Simulation summary

[DFT (LDA)] Se4SnZr (P-4m2) (remark: doubtful: it includes the strain energy of another functional's geometry): ΔE_f = -0.65 eV/atom
[PBE+U] Mg3B2CrO8 (Pc): ΔE_f = -2.82 eV/atom
[PBE+D3(BJ)] CdI2-type S2Si (P-3m1): ΔE_f = -0.71 eV/atom [measured: S2Si (Ibam): formation enthalpy -250.6 kJ/mol (298 K)]
[MACE-MPA-0 (machine-learned potential)] AsIr6P3Sc (P-6): ΔE_f = -0.51 eV/atom